First-principles data

When the (100) surface of In3P2As [Pmn21] (10.5 Å film) is calculated with HSE, the mean nearest-neighbour (NN) spacing is 2.551 angstrom, the distance between the top and bottom atomic planes of the slab is 9.118 angstrom and the minimum atomic pair distance r_min is 2.510 angstrom.
When the (11-20) surface of Ga4BP5 [R3m] (7.4 Å film) is calculated with HSE, the mean nearest-neighbour (NN) spacing is 2.213 angstrom, the distance between the top and bottom atomic planes of the slab is 6.311 angstrom and the minimum atomic pair distance r_min is 1.915 angstrom.